First-principles data

ordered Ba0.5Sr0.5Zr0.5Ti0.5O3 [Pmmm], pressure: 8 GPa | DFT (PBE) | cell volume per atom 13.1 Å^3/atom
ordered Nb0.5Ta0.5N [P-6m2] | DFT (PBEsol) | cell volume per atom 10.7 Å^3/atom
B1 In5 N6 [P31m] | r²SCAN+D3(BJ)-ATM | cell volume per atom 13.4 Å^3/atom
Nb1 Si8 Ti4 Zr3 [Pmm2], under biaxial strain of -1.6% in the (001) plane | DFT (PBE) | cell volume per atom 16.0 Å^3/atom